First-principles data

formula, system, functional, remark, "segregation energy from its most stable form, which pushes one Co off its site into an interstice, in bulk CoSi2 (negative if bound) (most stable site) [eV]"
interstitial B at the Σ9 (221)[1-10] symmetric tilt grain boundary in fluorite CoSi2, one solute atom per 1.27 nm², r²SCAN, not checked against measurements; it's nearly two separate defects in one place, -0.01